We ran r²SCAN+rVV10 on the reaction La-O + NH3 → La-NH2 + H-O of one molecule with one La-O bond in La2O3 (amorphous) (at one 2.34 Å bond picked as typical, with the attacked La bonded to 7 O, and the leaving O to 4 La at angles of 96°, 102° and 102° to the bond) (remark: a learned potential made the glass; other bonds change too; the attacked bond doesn't fully break; a higher saddle may lie on the way) and found that its zero-point correction to the transition-state energy (relative to the free gas and the empty glass) is -0.01 eV.

When the reaction Si-O + HF → Si-F + H-O of one molecule with one Si-O bond in La2Si2O7 (amorphous) (at one 1.61 Å bond picked as typical, with the attacked Si bonded to 4 O, and the leaving O to 1 Si and 3 La at angles of 94°, 96° and 145° to the bond) is calculated with r²SCAN+rVV10 (remark: a learned potential made the glass; other bonds change too; rough, as the saddle's unstable mode wasn't resolved; the attacked bond doesn't fully break), the zero-point correction to the transition-state energy (relative to the free gas and the empty glass) is 0.06 eV.

We ran r²SCAN+rVV10 on the reaction Zr-O + HBr → Zr-Br + H-O of one molecule with one Zr-O bond in Zr2Al2O7 (amorphous) (at one 2.19 Å bond picked as typical, with the attacked Zr bonded to 7 O, and the leaving O to 1 Al and 3 Zr at angles of 101°, 105° and 114° to the bond) (remark: a learned potential made the glass; other bonds change too; the highest of 2 saddles; the attacked bond doesn't fully break) and found that its zero-point correction to the transition-state energy (relative to the free gas and the empty glass) is 0.07 eV.

We ran r²SCAN+rVV10 on the reaction Si-H + H2S → Si-SH + H2 of one molecule with one Si-H bond in a-Si:H supercell of composition H12Si108 (hydrogen atomic fraction 10%) (at one 1.5 Å bond picked as typical, with the attacked Si bonded to 1 H and 3 Si, and the leaving H to 1 Si) (remark: a learned potential made the glass; some cells of the glass have a lower form) and found that its zero-point correction to the transition-state energy (relative to the free gas and the empty glass) is -0.01 eV and its zero-point correction to the reaction energy (from the free gas and the empty glass, with the by-product removed to the gas) is -0.07 eV.

When the reaction Se-Se + H2O → Se-OH + H-Se of one molecule with one Se-Se bond in As2Se3 (amorphous) (at one 2.31 Å bond picked as typical, with the attacked Se bonded to 1 Se and 1 As, and the leaving Se to 1 Se and 1 As at an angle of 103° to the bond) is calculated with r²SCAN+rVV10 (remark: a learned potential made the glass; other bonds change too), the zero-point correction to the transition-state energy (relative to the free gas and the empty glass) is -0.08 eV.

We ran r²SCAN+rVV10 on the reaction Si-CH3 + HBr → Si-Br + CH4 of one molecule with one Si-CH3 bond in hydrogenated a-SiC containing 42 atom % H (Si40C44H60 supercell) (at one 1.89 Å bond picked for a low product, with the attacked Si bonded to 4 C, and the leaving C to 3 H and 1 Si at angles of 104°, 109° and 122° to the bond) (remark: the glass is a bond-switching model; the highest of 2 saddles; a higher saddle may lie on the way) and found that its zero-point correction to the transition-state energy (relative to the free gas and the empty glass) is 0.03 eV.

We ran r²SCAN+rVV10 on the reaction B-O + CH3OH → B-OCH3 + H-O of one molecule with one B-O bond in borophosphosilicate glass with a 3:2:14 molar ratio of boron to phosphorus to silicon (model composition Si28B6P4O75) (at one 1.35 Å bond picked for a low product, with the attacked B bonded to 3 O, and the leaving O to 1 B and 1 Si at an angle of 155° to the bond) (remark: the glass is a bond-switching model; a higher saddle may lie on the way) and found that its zero-point correction to the transition-state energy (relative to the free gas and the empty glass) is -0.04 eV.

We ran r²SCAN+rVV10 on the reaction Ta-N + H2S → Ta-SH + H-N of one molecule with one Ta-N bond in Ta3N5 (amorphous) (at one 2.09 Å bond picked as typical, with the attacked Ta bonded to 5 N, and the leaving N to 4 Ta at angles of 97°, 99° and 148° to the bond) (remark: a learned potential made the glass; other bonds change too; the attacked bond doesn't fully break) and found that its zero-point correction to the transition-state energy (relative to the free gas and the empty glass) is 0.10 eV and its zero-point correction to the reaction energy (from the free gas and the empty glass) is 0.17 eV.

When the reaction Ti-O + CH3OH → Ti-OCH3 + H-O of one molecule with one Ti-O bond in TiO2 (amorphous) (at one 1.97 Å bond picked as typical, with the attacked Ti bonded to 6 O, and the leaving O to 3 Ti at angles of 102° and 145° to the bond) is calculated with r²SCAN+rVV10 (remark: a learned potential made the glass; other bonds change too; the attacked bond doesn't fully break), the zero-point correction to the transition-state energy (relative to the free gas and the empty glass) is 0.04 eV and the zero-point correction to the reaction energy (from the free gas and the empty glass) is 0.13 eV.

We ran r²SCAN+rVV10 on the ligand transfer F* + HCOOH → HCOO* + HF, which hands HCOO to a top Al atom (originally bonded to 4 F and 2 O) on a-AlOF (1.39 nm² cell) (remark: one site of one small amorphous model; the starting site has a lower form) and found that its zero-point correction to the transition-state energy (relative to the separated reactants) is -0.04 eV.

When the reaction La-O + CH3OH → La-OCH3 + H-O of one molecule with one La-O bond in LaAlO3 (amorphous) (at one 2.33 Å bond picked as typical, with the attacked La bonded to 7 O, and the leaving O to 1 Al and 2 La at angles of 98° and 131° to the bond) is calculated with r²SCAN+rVV10 (remark: a learned potential made the glass; other bonds change too; the attacked bond doesn't fully break; includes a lasting rearrangement of the glass; a higher saddle may lie on the way), the zero-point correction to the transition-state energy (relative to the free gas and the empty glass) is 0.02 eV.

We ran r²SCAN+rVV10 on the etch step (*O)SiF3 + Cl(g) → *O• + SiClF3(g) (Cl• breaking the last Si-O back bond, from the Si side; once the site has reacted with 2 HF) on α-cristobalite SiO2(101) at a surface fluorine density of 4.9 nm⁻² (1.63 nm² cell) (remark: without the halogen atom's spin-orbit coupling) and found that its zero-point correction to the transition-state energy (relative to the separated reactants) is -0.03 eV, its zero-point correction to the adsorption energy before reaction is 0.02 eV and its zero-point correction to the reaction energy (from the separated reactants to the separated products) is -0.04 eV.

We ran r²SCAN+rVV10 on the reaction Si-O + H2 → Si-H + H-O of one molecule with one Si-O bond in Si4O5N2 (amorphous) (at one 1.65 Å bond picked as typical, with the attacked Si bonded to 2 O and 2 N, and the leaving O to 2 Si at an angle of 139° to the bond) (remark: a learned potential made the glass; the highest of 2 saddles) and found that its zero-point correction to the transition-state energy (relative to the free gas and the empty glass) is 0.15 eV.

When the reaction SiH3(g) + H* → SiH4(g) (abstraction by a radical) at a surface Si atom that is rebonded to a step on Si(001)-(2×1):H with rebonded SB steps (4.73 nm² cell) is calculated with r²SCAN+rVV10, the zero-point correction to the transition-state energy (relative to the separated reactants) is -0.03 eV and the zero-point correction to the reaction energy (from the separated reactants to the separated products) is 0.06 eV.

When the reaction Si-Si + NH3 → Si-NH2 + H-Si of one molecule with one Si-Si bond in silicon-rich hydrogenated amorphous silicon nitride (SiN:H) with 13% H (modelled as Si52N56H16) (at one 2.34 Å bond picked as typical, with the attacked Si bonded to 3 N and 1 Si, and the leaving Si to 2 N and 2 Si at angles of 98°, 118° and 121° to the bond) is calculated with r²SCAN+rVV10 (remark: the glass is a bond-switching model; other bonds change too; leaves out any barrier to the bond's final parting), the zero-point correction to the transition-state energy (relative to the free gas and the empty glass) is -0.05 eV.